First-principles data

Formula & Symmetry & System & Theory & Remark & Result \\
\hline
near-interface Si DB (back bonds to 2 Si + 1 O) in HfO₂/SiO₂/Si(001) model 2 & - & distance from interface 4 0.6 Å, within Si, underside (001) face adjoining SiO₂ & HSE & one site in one model; shallow levels aren't counted & stable charge with the Fermi level at the VBM of Si 1 e; stable charge with the Fermi level at the CBM of Si 0.00 e \\
gaseous BCl3(OH2) & - & name: aquatrichloroboron & ωB97X-D3(BJ) & - & Hirshfeld charge on the B atom 0.10 e; least positive Hirshfeld charge on one Cl atom -0.17 e; most positive Hirshfeld charge on one Cl atom -0.14 e; Hirshfeld charge on the aqua ligand 0.35 e \\
gaseous RuHCl3 & - & name: trichlorohydridoruthenium & binary-encounter-Bethe (BEB) theory on Hartree-Fock orbitals with an ωB97M-V threshold & not checked against measurements; Hartree-Fock's electronic state may differ from DFT's; a ground state's spin is unsure & electron-impact ionization rate coefficient (Maxwellian electrons, kT = 2 eV) 3.1e-16 m³/s; electron-impact ionization rate coefficient (Maxwellian electrons, kT = 3 eV) 2.6e-15 m³/s; electron-impact ionization rate coefficient (Maxwellian electrons, kT = 5 eV) 1.8e-14 m³/s; electron-impact ionization rate coefficient (Maxwellian electrons, kT = 10 eV) 9.6e-14 m³/s \\
tetragonal V₈O & P4₂/mnm & - & rev-vdW-DF2 & open d shells are described poorly without a U & highest phonon frequency, without LO-TO splitting 675 cm-1; zero-point energy 0.048 eV/atom; vibrational entropy at 298 K per mole of formula units 208.5 J/(mol K) \\